Computed values

r²SCAN predicts that the (0 1 1) surface of double perovskite NaLa2TaO6 has a γ_surf of 0.97 J m⁻².

r²SCAN gives the (0 0 1) surface of Sr2La2O5 [Cmce] a γ_surf of 0.99 J m⁻².

r²SCAN predicts that the (2 1 1) surface of Rh2TaGa [Fm-3m] has an electron work function of 4.26 eV.

r²SCAN gives Sr3As4O12 [Im-3m] a net magnetic moment μ of 0.00 μB per atom.